Calculated properties

crystal	space group	system	functional	remark	result
MnSc3C3	Cmcm	-	PET-OMat-S (machine-learned potential)	without LO-TO splitting	highest phonon wavenumber at q = 0 (without LO–TO splitting) 822 cm⁻¹
CaPtAl	Pnma	(100) surface, 7.1 Å film	r2SCAN+D3(BJ)-ATM+SOC	-	mean density of states in a window of roughly ±0.2 eV centred on EF 0.654 states/eV per atom
ZnLa2Mg	P4/mmm	Hf incorporated on the La sublattice, substituted fraction x = 1/16	r2SCAN meta-GGA	-	energy of substitution 1.24 eV
Hf5Te4 (110)	I4/m	22.5 Å thick film	r2SCAN+rVV10	-	surface energy γ 0.74 J/m2